Computed values

Q: What does r2SCAN+rVV10 give for tetragonal KN₂Na₂Ni₂ (#127)?
A: The theoretical density is 3.21 g cm⁻³, the energy relative to competing phases is -22 meV atom⁻¹, the cohesive energy (E_coh) is 3.43 eV per atom and the N(EF) is 0.27 per eV per atom.

Q: What does r2SCAN+D4 give for (H3O)GeCl3 (R3)?
A: The theoretical density is 1.99 g cm⁻³ and the energy relative to competing phases is 27 meV atom⁻¹.

Q: What does r2SCAN+rVV10 give for orthorhombic Se₄Sn₂Sr (#40)?
A: The theoretical density is 4.99 g cm⁻³, the energy relative to competing phases is 69 meV atom⁻¹ and the cohesive energy (E_coh) is 3.75 eV per atom.
In the lab, Se4Sn2Sr (orthorhombic) shows a density of 5.245 g/cm³ (X-ray density).

Task: estimate the r²SCAN result for NaAsSe2 (Pm).
Answer: theoretical density 4.14 g cm⁻³, energy relative to competing phases 27 meV atom⁻¹ and cohesive energy (E_coh) 2.88 eV per atom